CuMn<sub>7</sub>O<sub>8</sub> in P4/mmm by HSE06 (remark: not the ground state) -> volume 11 Å³/atom